* CuAl2 (θ phase) (211) twin boundary with Si on Cu sites, solute swapped for a Cu atom 2.8 Å from the plane of the boundary, one per 0.74 nm² of boundary area: r2SCAN meta-GGA (remark: not checked against measurements) segregation energy relative to a substitutional site in bulk CuAl2 (negative = favorable segregation) 0.28 eV